{"compound": "La3Ni2Ge2", "space_group": "Immm", "system": "(010) surface, 8.6 Å film", "method": "PBEsol", "calculated band gap Eg [eV]": 0.00}
{"compound": "IrBiSb", "space_group": "P2_1/c, no. 14", "method": "HSE06", "calculated band gap Eg [eV]": 0.23}
{"compound": "Ti4AgZn", "space_group": "P4/mmm, no. 123", "method": "HSE06", "calculated band gap Eg [eV]": 0.00}
{"compound": "LaYO3 (lanthanum yttrium oxide)", "space_group": "Pmn2_1, no. 31", "method": "HSE06", "calculated band gap Eg [eV]": 3.94}
{"compound": "PtPd2Te6", "space_group": "R-3, no. 148", "method": "HISS", "calculated band gap Eg [eV]": 0.00}
{"compound": "In2Ga2AlAs5(100) slab", "space_group": "I-4m2, no. 119", "system": "film thickness 8.2 Å", "method": "LDA", "calculated band gap Eg [eV]": 1.02}
{"compound": "LiScPdSn(110) slab", "space_group": "F-43m, no. 216", "system": "film thickness 9.1 Å", "method": "HISS+SOC", "remark": "doubtful: so small a gap may close between the k-points", "calculated band gap Eg [eV]": 0.04}
{"compound": "La8As5S3", "space_group": "R-3m, no. 166", "method": "HSE06", "calculated band gap Eg [eV]": 0.00}
{"compound": "TaTi2Nb12", "space_group": "I4/m, no. 87", "method": "HSE03", "calculated band gap Eg [eV]": 0.00}
{"compound": "TiPd4", "space_group": "I4/m", "system": "(110) surface, 4.4 Å film", "method": "r²SCAN+SOC", "calculated band gap Eg [eV]": 0.00}
{"compound": "RuNi2Pt2Pd", "space_group": "I-4m2", "method": "HSE06", "calculated band gap Eg [eV]": 0.00}
{"compound": "Co2Pt(110) slab", "space_group": "I4/mmm, no. 139", "system": "film thickness 3.7 Å", "method": "HISS", "calculated band gap Eg [eV]": 0.00}